Simulation summary

Formula & Symmetry & Case & Functional & Remark & Result & experiment \\
\hline
GeBiGaTe$_4$ & - & sheet & PBE & - & density of states within about 0.2 eV of the Fermi level 0.376 states/eV per atom & - \\
Fe3Ni2 & P4/mmm & - & PBE & - & density of states within about 0.2 eV of the Fermi level 0.640 states/eV per atom; spin polarisation near the Fermi level -26.58 %; largest spin moment on one atom 2.541 μB & Fe0.6Ni0.4 (alloy, Fm-3m): ordered moment 2.44 μB (polycrystal, for Fe, 298 K, disordered, neutron scattering) \\
TaSbSe$_5$ & I4mm & - & PBE & - & density of states within about 0.2 eV of the Fermi level 0.436 states/eV per atom & - \\
Nb$_2$LiO$_5$ & Cmmm & under uniaxial strain of +0.75% in the [010] direction & r2SCAN & - & density of states within about 0.2 eV of the Fermi level 0.209 states/eV per atom; energy relative to the unstrained cell 0.608 meV/atom; uniaxial stress, positive in tension 1.970 GPa & - \\
copper thiochromite & C2/m & - & LDA & not the ground state & density of states within about 0.2 eV of the Fermi level 0.669 states/eV per atom; spin polarisation near the Fermi level 7.85 %; largest spin moment on one atom 1.095 μB & - \\
Mg$_2$Pb$_2$SeTe$_3$ & Pmmm & - & r2SCAN & - & density of states within about 0.2 eV of the Fermi level 0.024 states/eV per atom & - \\
GeSi$_2$C$_2$Sn & Cm & (100)-plane biaxial strain: +1.5%, cell clamped out of plane & PBE & - & density of states within about 0.2 eV of the Fermi level 0.089 states/eV per atom; energy relative to the unstrained cell 5.781 meV/atom; mean in-plane stress, positive in tension 4.044 GPa & - \\
SnAuAg$_2$ & Fm-3m & in the Ag$_2$NiSn lattice & PW91 & - & density of states within about 0.2 eV of the Fermi level 0.253 states/eV per atom; mean Fermi velocity 11.54 10⁵ m/s & - \\
TiHfN & Cmmm & - & SCAN & - & density of states within about 0.2 eV of the Fermi level 0.433 states/eV per atom & - \\
L12 LiAu$_3$ & - & - & PBEsol & doubtful & density of states within about 0.2 eV of the Fermi level 0.255 states/eV per atom & - \\
SnAu$_2$PSb & Amm2 & - & PBEsol & - & density of states within about 0.2 eV of the Fermi level 0.315 states/eV per atom & - \\
TaMoN & P4/nmm & -0.75% biaxial strain in the (110) plane & PBE & - & density of states within about 0.2 eV of the Fermi level 0.248 states/eV per atom; energy relative to the unstrained cell 2.869 meV/atom; mean in-plane stress, positive in tension -5.093 GPa & - \\
CuSnO$_2$ & - & sheet, in-plane uniaxial ε = +3%, ⊥ shortest lattice translation & PBEsol & doubtful & density of states within about 0.2 eV of the Fermi level 0.291 states/eV per atom & - \\
BiSnSbSe$_4$ & R3m & - & r²SCAN+SOC & - & density of states within about 0.2 eV of the Fermi level 0.362 states/eV per atom & - \\
Mo$_3$WN$_2$ & Imm2 & - & PBEsol & - & density of states within about 0.2 eV of the Fermi level 0.544 states/eV per atom & - \\
ReSSe & P6$_3$mc & pressure: 1 GPa & LDA & - & density of states within about 0.2 eV of the Fermi level 0.888 states/eV per atom & - \\